Simulation summary

r²SCAN+rVV10 gives the reaction Al(py)2* + 3 F* → Al vacancy + AlF3(py)2(g) (py = pyridine) at a top Al atom (originally bonded to 5 F) on amorphous-phase AlF3 (surface area of 1.39 nm² per cell) (remark: not checked against measurements; a state may be metastable; one site of one small amorphous model) a desorption energy of the etch product of 4.48 eV.
r²SCAN+rVV10 predicts that the reaction Hf(N2H4)* + 4 F* → Hf vacancy + HfF4(N2H4)(g) at a top Hf atom (originally bonded to 6 F; already out on the surface, 6.3 Å from its lattice site) on fluorinated (-111)-oriented slab of monoclinic HfO2 with 18.3 × 10¹⁴ fluorine atoms per cm² (1.31 nm² supercell with the surface rebuilt) (remark: not checked against measurements; the surface has many rebuilt forms, and lower ones may exist; the surface is metastable, as it has a lower form) has a desorption energy of the etch product of 3.10 eV.